First-principles data

[rev-vdW-DF2] OH-terminated α-cristobalite SiO2(101) with 4.9 single Si-OH groups per nm², band of the symmetric C-H stretch of CH3 bonded to Si (3 modes per cell) at the reacting site before the step O-SiMe3* + InMe3 → O-InMe2* + SiMe4 (earlier: SiMe3(NMe2) binds at O-H and loses NMe2 as HNMe2), 1.6 nm² cell: mean length of the stretching bonds = 1.103 Å